Calculated properties

PBE+D3(BJ) run on CsK3Cl4 (space group R-3m), -1.6% uniaxial strain along [11-20] finished: hole mass (harmonic mean over directions) = 1.863 m_e
DFT-PBE run on ordered Pb4CdS2.5Te2.5 (space group Cm, #8), +1% uniaxial strain along [100] (remark: doubtful) finished: hole mass (harmonic mean over directions) = 0.576 m_e
DFT (LDA) run on La1 O8 Ta2 Y1 (space group C2, #5) finished: hole mass (harmonic mean over directions) = 2.003 m_e
DFT-PBEsol run on zincblende zinc selenide (space group F-43m, #216), +2.4% uniaxial strain along [110], other dimensions held finished: hole mass (harmonic mean over directions) = 0.211 m_e, energy relative to the unstrained cell = 3.975 meV/atom, uniaxial stress, positive in tension = 2.514 GPa; vs measured: unstrained ZnSe (zincblende, F-43m): hole mass 0.6 m_e
DFT-PBEsol run on As1 B3 Ga3 N5 (space group Cm, #8), +2.4% uniaxial strain along [100], other dimensions held (remark: doubtful: the gap is so narrow that the bands may be inverted) finished: hole mass (harmonic mean over directions) = 0.386 m_e
DFT (LDA) run on Al1 Sc1 Te3 (space group P3m1, #156) (remark: doubtful: the gap is so narrow that the bands may be inverted) finished: hole mass (harmonic mean over directions) = 0.513 m_e
GFN1-xTB (tight binding) run on B6 N5 P1 (space group R3, #146) finished: hole mass (harmonic mean over directions) = 1.333 m_e, shear modulus (Hill average) = 273.3 GPa, Young's modulus (Hill average) = 637.2 GPa, elastic constant C11 = 717.3 GPa, elastic constant C12 = 148.7 GPa
DFT-r2SCAN run on ordered Sn0.5Si0.5O2 (space group Cmmm, #65), at 3 GPa finished: hole mass (harmonic mean over directions) = 1.355 m_e
PBE+D3(BJ) run on ordered WS1.75Se0.25 (space group P3m1, #156) finished: hole mass (harmonic mean over directions) = 0.810 m_e
LAK run on ordered Al0.5In0.5CuO2 (space group P2/m, #10) finished: hole mass (harmonic mean over directions) = 1.260 m_e
DFT-PBEsol run on potassium tritelluride (space group Pnma, #62) finished: hole mass (harmonic mean over directions) = 1.181 m_e
DFT-PBE run on titanium dioxide (space group P3_121, #152), -0.5% uniaxial strain along [11-20] (remark: doubtful) finished: hole mass (harmonic mean over directions) = 1.697 m_e; vs measured: unstrained TiO2 (anatase, I41/amd): hole mass 0.8 m_e (298 K)
DFT-PBEsol run on ordered Cd0.5Zn0.5F2, two-dimensional structure, +1.2% uniaxial strain along a shortest lattice vector (remark: doubtful) finished: hole mass (harmonic mean over directions) = 3.012 m_e
DFT-PBEsol run on ordered Ba0.5Ca0.5TiO3 (space group Imm2, #44), -2% biaxial strain in the (001) plane (remark: doubtful) finished: hole mass (harmonic mean over directions) = 1.538 m_e
SCAN run on Ti3N2O3 (space group Cmc21), +2.4% biaxial strain in the (001) plane, other dimensions held finished: hole mass (harmonic mean over directions) = 1.770 m_e
DFT-PBEsol run on SrMgSe2 (space group R-3m) finished: hole mass (harmonic mean over directions) = 0.340 m_e, shear modulus (Hill average) = 30.36 GPa, Young's modulus (Hill average) = 76.72 GPa, elastic constant C11 = 89.92 GPa, elastic constant C12 = 35.28 GPa
PBE+D3(BJ) run on InAl2P3 (space group P3m1) finished: hole mass (harmonic mean over directions) = 0.306 m_e
DFT-PBEsol run on GeSi9 (space group I-4m2), +1.6% uniaxial strain along [100], other dimensions held finished: hole mass (harmonic mean over directions) = 0.208 m_e, energy relative to the unstrained cell = 2.827 meV/atom, uniaxial stress, positive in tension = 2.789 GPa
DFT-PBE run on ordered HfGe0.5Si0.5O4 (space group Cmm2, #35) finished: hole mass (harmonic mean over directions) = 2.157 m_e
DFT-PBE run on ordered Zr0.5Ti0.5O2 (space group Pc, #7) (remark: doubtful) finished: hole mass (harmonic mean over directions) = 2.852 m_e
DFT-PBEsol run on Al2 Ga3 In1 N6 (space group Cm, #8), +3% biaxial strain in the (010) plane, other dimensions held (remark: doubtful) finished: hole mass (harmonic mean over directions) = 0.528 m_e
DFT-PBEsol run on ordered PbS0.4Se0.4Te0.2 (space group I4mm, #107) finished: hole mass (harmonic mean over directions) = 0.201 m_e
GFN1-xTB (tight binding) run on h-boron nitride, +2.25% shear strain between [11-20] and [1-100] (remark: doubtful) finished: hole mass (harmonic mean over directions) = 1.253 m_e
DFT-PBE run on lead selenide, two-dimensional structure, -1.2% biaxial strain in its plane finished: hole mass (harmonic mean over directions) = 0.122 m_e, energy relative to the unstrained cell = 3.510 meV/atom, mean in-plane stress, positive in tension = -0.950 N/m